Computed values

LaGaO3 (Pm-3m)
functional: r2SCANh
absorption edge at α = 10 μm⁻¹: 5.433 eV
reflectance R at λ = 589 nm: 13.00 %
n(589 nm): 2.128
589 nm extinction coefficient: 0.000
n(193 nm): 2.709
193 nm extinction coefficient: 0.932

RbKCdO2 (I4mm), (001)-plane biaxial strain: -3%
functional: r2SCAN
absorption edge at α = 10 μm⁻¹: 3.163 eV
reflectance R at λ = 589 nm: 11.66 %
n(589 nm): 2.037
589 nm extinction coefficient: 0.005
n(193 nm): 1.224
193 nm extinction coefficient: 0.539

Mg5HgS4Se2 (P3m1), (11-20)-plane biaxial strain: -3%
functional: r2SCAN
absorption edge at α = 10 μm⁻¹: 3.658 eV
reflectance R at λ = 589 nm: 15.25 %
n(589 nm): 2.261
589 nm extinction coefficient: 0.195
n(193 nm): 2.858
193 nm extinction coefficient: 1.526

perovskite YScO3, +1.5% [100] uniaxial strain
functional: DD-PBE0
absorption edge at α = 10 μm⁻¹: 6.886 eV
reflectance R at λ = 589 nm: 10.90 %
n(589 nm): 1.986
589 nm extinction coefficient: 0.000
n(193 nm): 2.518
193 nm extinction coefficient: 0.000

ZnBi2O6 (Pnnm), lattice fixed to that of NiBi2O6
functional: r2SCAN
absorption edge at α = 10 μm⁻¹: 1.115 eV
reflectance R at λ = 589 nm: 26.72 %
n(589 nm): 2.443
589 nm extinction coefficient: 1.217
n(193 nm): 1.798
193 nm extinction coefficient: 0.654

cubic SrTiO3
functional: r2SCAN
absorption edge at α = 10 μm⁻¹: 3.065 eV
n(589 nm): 2.542
589 nm extinction coefficient: 0.000
n(193 nm): 1.637
expt.: refractive index = 2.409 (single crystal, at 589 nm)

scheelite-type CaWO4, [110]–[001] shear strain: +2.25%
functional: HSE06
absorption edge at α = 10 μm⁻¹: 6.001 eV
reflectance R at λ = 589 nm: 11.27 %
n(589 nm): 2.010
589 nm extinction coefficient: 0.000
n(193 nm): 2.960
193 nm extinction coefficient: 1.008
expt.: unstrained CaWO4 (scheelite, I41/a): refractive index = 1.918 (at 589 nm)

NaAlW2O8 (P-3m1)
functional: DD-r2SCANH
absorption edge at α = 10 μm⁻¹: 8.127 eV
reflectance R at λ = 589 nm: 7.431 %
n(589 nm): 1.750
589 nm extinction coefficient: 0.000
n(193 nm): 2.003
193 nm extinction coefficient: 0.000
expt.: NaAlW2O8 (orthorhombic): refractive index = 1.702 (at 589 nm, greatest principal value)